Q: What does HSE06 on r2SCAN geometries give for an O atom (bonded to 1 In and 3 Zn; 2.69 Å from the defect) at an O vacancy holding two H (charge +2; as one H on metal and a hydroxyl; the missing O was bonded to 1 In, 1 Ga and 2 Zn; nearest metals Ga at 1.8 Å, In at 2.1 Å, Zn at 2.4 Å, Zn at 2.5 Å and In at 3.5 Å) in amorphous InGaZnO4 (cooled at 270 K/ps) (remark: such values missed their lab check; a learned potential made the glass)?
A: The ¹⁷O NMR quadrupolar coupling parameter C_Q is 1.50 MHz.

Task: estimate the HISS result for a pair made of a manganese substitutional on gallium and a gallium monovacancy in alpha-gallium mononitride (total spin moment of 3 μB in the -2 charge state and 4 μB in the -3 charge state) (remark: a lower electronic state was found; such values missed their lab check).
Answer: vertical emission energy for radiative electron capture at charge state -2 1.01 eV, vertical optical transition energy for electron ionization at q = -3 2.35 eV, photon energy of vertical emission on hole capture at charge -3, if radiative 1.70 eV and vertical valence-band-to-defect transition energy, initial charge -2 3.05 eV

Q: What does scalar-relativistic r2SCAN give for an isolated pair of neutral Sr and Ba atoms (lowest electronic state found, positive if the Ba end is positive)?
A: The dipole moment at R = 1.4 Å is 0.09 D, the dipole moment at R = 1.5 Å is -0.19 D, the dipole moment at R = 1.6 Å is 0.18 D, the dipole moment at R = 1.8 Å is 0.09 D, the dipole moment at R = 2 Å is -0.32 D and the dipole moment at R = 2.2 Å is 0.31 D.

Task: estimate the LDA result for La–Si co-doped polar o-phase Hf0.5Zr0.5O2 (Pca2_1) with La on 6.25% and Si on 3.12% of cation sites, compensated by vacancies on 1.56% of O sites (fully relaxed, one Zr15Hf14La2SiO63 special quasirandom structure (SQS), single-domain, x_1 along the long axis and x_3 along P, with P referenced to fluorite) (remark: not checked against measurements).
Answer: piezoelectric tensor component d33 -3.0 pm/V, piezoelectric tensor component d31 1.4 pm/V, piezoelectric tensor component d32 -3.2 pm/V, piezoelectric tensor component d15 2.2 pm/V, piezoelectric tensor component d24 10.7 pm/V and d33,f of a substrate-clamped film along the c axis -3.71 pm/V